DFT results

Q: What does B3LYP-D4/C-PCM with no outer waters give for the dication [Co(C5H7O2)(H2O)4]²⁺ in water (octahedral, singlet, ligand bound by 2 carbonyl O; ligand, in any protonation state: acetylacetonate)?
A: The Co–ligand carbonyl O bond length is 1.850 Å, the d_min(Co–OH2) is 1.928 Å and the longest Co–water bond distance is 1.959 Å.

Q: What does LAK with a full core hole on r²SCAN geometries give for an O atom (neighbours Ga at 1.79 Å (which has 4 O), In at 2.09 Å (6 O); 3.47 Å from the defect) at an O vacancy (charge +2; the missing O was bonded to 1 In, 1 Ga and 1 Zn; nearest metals In at 2.8 Å, Zn at 2.9 Å, Ga at 3.1 Å, In at 3.3 Å and Ga at 3.5 Å) in a-InGaZnO (In:Ga:Zn = 2:3:1) (spectral broadening 1 eV, measured ZnO peak used as the energy calibration standard) (remark: such values missed their lab check; a learned potential made the glass; includes a lasting rearrangement of the glass)?
A: The leading-edge position of the O K-edge XAS at σ_abs = 0.25 Mb is 530.86 eV, the centroid energy of the O K-edge absorption spectrum between 528 and 548 eV is 538.23 eV, the E_peak (O K-edge XAS, peak 1 of 3) is 534.7 eV, the energy of the 2nd of 3 peaks in the O K-edge XANES is 539.9 eV and the E_peak (O K-edge absorption, peak 3 of 3) is 546.6 eV.